Simulation summary

According to DFT (r2SCAN), Sr,Nb-codoped polar orthorhombic HfO₂ (Pca2₁) with 3.12% Sr and 6.25% Nb on the cation sites (stress-free, one Hf₂₉Nb₂SrO₆₄ SQS, homogeneous ferroelectric reversal, oxygen shifting across the cation planes via the Pbcm phase) (remark: the same calculation in r2SCAN+rVV10 missed its lab check; real films switch at far lower fields) has an intrinsic coercive field from the path's steepest slope (forward) of 18.4 MV/cm and an intrinsic coercive field from the path's steepest slope (backward) of 19.7 MV/cm.
According to DFT-PBEsol, Al,F-codoped polar orthorhombic Hf₀.₅Zr₀.₅O₂ (Pca2₁) with Al on 6.25% of cation sites and F on 3.12% of anion sites (zero stress, single Hf₁₅Zr₁₅Al₂O₆₂F₂ SQS cell, homogeneous polarization switching with polar and spacer layers interchanged) (remark: the same calculation in r2SCAN+rVV10 missed its lab check; another path to the same state is lower; real films switch at far lower fields) has an intrinsic coercive field from the path's steepest slope (forward) of 12.7 MV/cm and an intrinsic coercive field from the path's steepest slope (backward) of 9.4 MV/cm.
At the r²SCAN+rVV10 level, w-AlN with 2.08% As on the anion sublattice (Al₄₈N₄₇As cell at zero stress, uniform ferroelectric switching through the h-BN-like structure) (remark: this method missed its lab check; real films switch at far lower fields) shows an intrinsic coercive field from the path's steepest slope (forward) of 32.1 MV/cm and an intrinsic coercive field from the path's steepest slope (backward) of 32.1 MV/cm.
At the DFT (r2SCAN) level, N-substituted o-ZrO₂ (Pca2₁, polar) with N on 3.12% of anion sites and compensating vacancies on 1.56% of O sites ((001) film, -2% biaxial strain, Zr₃₂O₆₁N₂ supercell, uniform polarization reversal via the tetragonal phase) (remark: the same calculation in r2SCAN+rVV10 missed its lab check; real films switch at far lower fields) shows an intrinsic coercive field from the path's steepest slope (forward) of 9.1 MV/cm and an intrinsic coercive field from the path's steepest slope (backward) of 6.4 MV/cm.
At the DFT (r2SCAN) level, indium-doped wurtzite GaN (8.33% of cation sites) ((0001) layer under equibiaxial strain of +2%, one Ga₄₄In₄N₄₈ special quasi-random cell, domain-wall-free polarity inversion through the h-BN-like layered structure) (remark: the same calculation in r2SCAN+rVV10 missed its lab check; real films switch at far lower fields) shows an intrinsic coercive field from the path's steepest slope (forward) of 37.9 MV/cm and an intrinsic coercive field from the path's steepest slope (backward) of 37.9 MV/cm.
At the DFT (r2SCAN) level, Mg-W co-doped wurtzite GaN with 25% Mg and 8.33% W on the cation sites (zero stress, one Ga₃₂Mg₁₂W₄N₄₈ SQS supercell, coherent switching path through the planar layered-hexagonal structure) (remark: the same calculation in r2SCAN+rVV10 missed its lab check; real films switch at far lower fields) shows an intrinsic coercive field from the path's steepest slope (forward) of 29.3 MV/cm and an intrinsic coercive field from the path's steepest slope (backward) of 26.6 MV/cm.
At the DFT-PBEsol level, polar orthorhombic (Pca21) Hf0.5Zr0.5O2 with Ba on 3.12% of the cation sites and compensating vacancies on 1.56% of the O sites ((001) film at -3% biaxial strain, one quasi-random Zr16Hf15BaO63 cell, uniform polarization reversal with the polar and spacer layers swapping roles) (remark: the same calculation in r2SCAN+rVV10 missed its lab check; real films switch at far lower fields) shows an intrinsic coercive field from the path's steepest slope (forward) of 13.6 MV/cm and an intrinsic coercive field from the path's steepest slope (backward) of 10.1 MV/cm.
At the DFT-PBEsol level, Zn-Hf co-doped wurtzite GaN with 8.33% Zn and 8.33% Hf on the cation sites ((0001) layer under equibiaxial strain of -2%, one Ga₄₀Zn₄Hf₄N₄₈ special quasi-random cell, domain-wall-free polarity inversion through the h-BN-like layered structure) (remark: the same calculation in r2SCAN+rVV10 missed its lab check; real films switch at far lower fields) shows an intrinsic coercive field from the path's steepest slope (forward) of 42.6 MV/cm and an intrinsic coercive field from the path's steepest slope (backward) of 41.5 MV/cm.
According to DFT-PBEsol, Mg,W-codoped polar orthorhombic Hf₀.₅Zr₀.₅O₂ (Pca2₁) with 3.12% Mg and 3.12% W on the cation sites (unstressed, one Hf₁₅Zr₁₅MgWO₆₄ SQS, uniform polarization inversion, polar → tetragonal → reversed polar) (remark: the same calculation in r2SCAN+rVV10 missed its lab check; the tetragonal structure is no minimum here, so the path may pass by others; real films switch at far lower fields) has an intrinsic coercive field from the path's steepest slope (forward) of 13.4 MV/cm and an intrinsic coercive field from the path's steepest slope (backward) of 12.8 MV/cm.
According to r²SCAN+rVV10, Sc,W-codoped polar orthorhombic ZrO₂ (Pca2₁) with 6.25% Sc and 3.12% W on the cation sites (stress-free, one Zr₂₉Sc₂WO₆₄ SQS, homogeneous ferroelectric reversal, oxygen shifting across the cation planes via the Pbcm phase) (remark: this method missed its lab check; real films switch at far lower fields) has an intrinsic coercive field from the path's steepest slope (forward) of 13.9 MV/cm and an intrinsic coercive field from the path's steepest slope (backward) of 14.0 MV/cm.
According to DFT (r2SCAN), polar orthorhombic (Pca21) HfO2 with Sc on 6.25% of the cation sites and compensating vacancies on 1.56% of the O sites ((111) film at +2% biaxial strain, one quasi-random Hf30Sc2O63 cell, uniform polarization reversal with oxygen crossing the cation planes, through Pbcm) (remark: the same calculation in r2SCAN+rVV10 missed its lab check; real films switch at far lower fields) has an intrinsic coercive field from the path's steepest slope (forward) of 19.7 MV/cm and an intrinsic coercive field from the path's steepest slope (backward) of 19.5 MV/cm.
According to DFT-PBEsol, Sr,Nb-codoped polar orthorhombic Hf₀.₅Zr₀.₅O₂ (Pca2₁) with 6.25% Sr and 12.5% Nb on the cation sites (stress-free, one Hf₁₃Zr₁₃Nb₄Sr₂O₆₄ SQS, homogeneous ferroelectric reversal, oxygen shifting across the cation planes via the Pbcm phase) (remark: the same calculation in r2SCAN+rVV10 missed its lab check; real films switch at far lower fields) has an intrinsic coercive field from the path's steepest slope (forward) of 14.1 MV/cm and an intrinsic coercive field from the path's steepest slope (backward) of 16.6 MV/cm.
According to DFT (r2SCAN), La,H-codoped polar orthorhombic HfO₂ (Pca2₁) with La on 3.12% of cation sites and H on 1.56% of anion sites (zero stress, single Hf₃₁LaO₆₃H SQS cell, homogeneous polarization switching with polar and spacer layers interchanged) (remark: the same calculation in r2SCAN+rVV10 missed its lab check; another path to the same state is lower; real films switch at far lower fields) has an intrinsic coercive field from the path's steepest slope (forward) of 16.5 MV/cm and an intrinsic coercive field from the path's steepest slope (backward) of 13.9 MV/cm.
According to DFT-PBEsol, polar orthorhombic (Pca21) Hf0.5Zr0.5O2 with Ba on 6.25% of the cation sites and compensating vacancies on 3.12% of the O sites ((001) film at +2% biaxial strain, one quasi-random Hf15Zr15Ba2O62 cell, uniform polarization reversal with oxygen crossing the cation planes, through Pbcm) (remark: the same calculation in r2SCAN+rVV10 missed its lab check; real films switch at far lower fields) has an intrinsic coercive field from the path's steepest slope (forward) of 16.3 MV/cm and an intrinsic coercive field from the path's steepest slope (backward) of 16.5 MV/cm.
According to DFT-PBEsol, polar o-ZrO₂ with 6.25% of the cations replaced by Mg and 3.12% of the O sites left vacant as compensation (film orientation (111), biaxial strain 0%, one Zr₃₀Mg₂O₆₂ SQS, switching path: uniform, polar ↔ spacer layer swap) (remark: the same calculation in r2SCAN+rVV10 missed its lab check; real films switch at far lower fields) has an intrinsic coercive field from the path's steepest slope (forward) of 6.0 MV/cm and an intrinsic coercive field from the path's steepest slope (backward) of 2.1 MV/cm.
At the DFT-PBEsol level, polar o-HfO₂ with 6.25% of the cations replaced by La and 1.56% of the O sites left vacant as compensation (film orientation (111), biaxial strain -2%, one Hf₃₀La₂O₆₃ SQS, switching path: uniform, polar ↔ spacer layer swap) (remark: the same calculation in r2SCAN+rVV10 missed its lab check; real films switch at far lower fields) shows an intrinsic coercive field from the path's steepest slope (forward) of 7.4 MV/cm and an intrinsic coercive field from the path's steepest slope (backward) of 7.2 MV/cm.
At the r²SCAN+rVV10 level, Zn-Zr co-doped wurtzite AlN with 8.33% Zn and 8.33% Zr on the cation sites ((0001) layer under equibiaxial strain of +2%, one Al₄₀Zn₄Zr₄N₄₈ special quasi-random cell, domain-wall-free polarity inversion through the h-BN-like layered structure) (remark: this method missed its lab check; real films switch at far lower fields) shows an intrinsic coercive field from the path's steepest slope (forward) of 22.9 MV/cm and an intrinsic coercive field from the path's steepest slope (backward) of 23.2 MV/cm.
According to DFT (r2SCAN), w-Zn₀.₆₇Mg₀.₃₃O with 8.33% In and 4.17% compensating vacancies on the cation sublattice (zero stress, one Zn₂₆Mg₁₆In₄O₄₈ SQS supercell, coherent switching path through the planar layered-hexagonal structure) (remark: the same calculation in r2SCAN+rVV10 missed its lab check; real films switch at far lower fields) has an intrinsic coercive field from the path's steepest slope (forward) of 3.4 MV/cm and an intrinsic coercive field from the path's steepest slope (backward) of 2.9 MV/cm.
According to DFT-PBEsol, Sc,V-codoped polar orthorhombic HfO₂ (Pca2₁) with 6.25% Sc and 6.25% V on the cation sites (zero stress, single Hf₂₈Sc₂V₂O₆₄ SQS cell, homogeneous polarization switching with polar and spacer layers interchanged) (remark: the same calculation in r2SCAN+rVV10 missed its lab check; another path to the same state is lower; real films switch at far lower fields) has an intrinsic coercive field from the path's steepest slope (forward) of 11.6 MV/cm and an intrinsic coercive field from the path's steepest slope (backward) of 11.1 MV/cm.
According to DFT (r2SCAN), Li-Si co-doped wurtzite AlN with 8.33% Li and 16.7% Si on the cation sites (zero stress, one Al₃₆Si₈Li₄N₄₈ SQS supercell, coherent switching path through the planar layered-hexagonal structure) (remark: the same calculation in r2SCAN+rVV10 missed its lab check; real films switch at far lower fields) has an intrinsic coercive field from the path's steepest slope (forward) of 36.3 MV/cm and an intrinsic coercive field from the path's steepest slope (backward) of 35.5 MV/cm.
According to DFT (r2SCAN), Sn-doped polar orthorhombic ZrO₂ (Pca2₁) with Sn on 6.25% of cation sites (Zr₃₀Sn₂O₆₄ SQS (one configuration), (111) film strained biaxially by -2%, collective polarization reversal, anions crossing the cation planes, Pbcm-mediated) (remark: the same calculation in r2SCAN+rVV10 missed its lab check; real films switch at far lower fields) has an intrinsic coercive field from the path's steepest slope (forward) of 13.3 MV/cm and an intrinsic coercive field from the path's steepest slope (backward) of 13.4 MV/cm.
At the DFT (LDA) level, polar o-Hf₀.₂₅Zr₀.₇₅O₂ with 6.25% of the cations replaced by La and 1.56% of the O sites left vacant as compensation (unstressed, one Zr₂₃Hf₇La₂O₆₃ SQS, uniform polarization inversion, polar → tetragonal → reversed polar) (remark: the same calculation in r2SCAN+rVV10 missed its lab check; real films switch at far lower fields) shows an intrinsic coercive field from the path's steepest slope (forward) of 10.0 MV/cm and an intrinsic coercive field from the path's steepest slope (backward) of 5.7 MV/cm.
According to DFT (r2SCAN), polar orthorhombic (Pca21) HfO2 with Y on 3.12% of the cation sites and H on 1.56% of the anion sites (stress-free, one quasi-random Hf31YO63H cell, uniform polarization reversal with oxygen crossing the cation planes, through Pbcm) (remark: the same calculation in r2SCAN+rVV10 missed its lab check; real films switch at far lower fields) has an intrinsic coercive field from the path's steepest slope (forward) of 18.0 MV/cm and an intrinsic coercive field from the path's steepest slope (backward) of 17.9 MV/cm.
According to DFT (r2SCAN), Sr,W-codoped polar orthorhombic Hf₀.₅Zr₀.₅O₂ (Pca2₁) with 3.12% Sr and 3.12% W on the cation sites (zero stress, single Hf₁₅Zr₁₅SrWO₆₄ SQS cell, homogeneous polarization switching with polar and spacer layers interchanged) (remark: the same calculation in r2SCAN+rVV10 missed its lab check; real films switch at far lower fields) has an intrinsic coercive field from the path's steepest slope (forward) of 9.5 MV/cm and an intrinsic coercive field from the path's steepest slope (backward) of 7.9 MV/cm.